Calculated properties

PET-OMat-S (machine-learned potential) gives rhombohedral RhNiF<sub>6</sub> (space group R-3) (+2.4% (0001) biaxial strain) (remark: without LO-TO splitting) a highest zone-center phonon frequency of 589 cm⁻¹.